Simulation summary

An added In atom (bonded to 5 O at 2.01 to 2.13 Å; 5.1 Å into the amorphous Al2O3 from the interface) at In on Al's site (charge 0; 5.1 Å into the amorphous Al2O3 from the interface) in a stack of amorphous InGaZnO4 with an amorphous Al2O3 overlayer was studied in PBEsol ΔSCF on HSE06 geometries (remark: atoms' shifts narrowly missed their lab check; one small model of the interface), where its difference of the In 3d binding energy from that of gaseous InCl3 (the solid's counted on a scale that puts the mean O 1s line of the amorphous Al2O3 at 531 eV, and the gas's from the vacuum level) equals -8.90 eV.